CuAl3 in #223 was studied in DFT-LDA, where its volume equals 14.6 Å3/atom.
Within HSE06 hybrid DFT, Ta2ZrMoP4 in #25 (on the lattice of Ta2NbMoP4) is found to have an electronic density of states near the Fermi level (within about 0.2 eV) of 0.162 states/eV per atom.
MgCdZn2Se4 in #121 was studied in PET-OMAD-S (machine-learned potential), where its formation enthalpy equals -0.77 eV/atom.
Within DFT (PBEsol), LiBaGaSb2 in #119 is found to have a softest optical mode frequency at q = 0 (negative if unstable) of 67.60 cm⁻¹.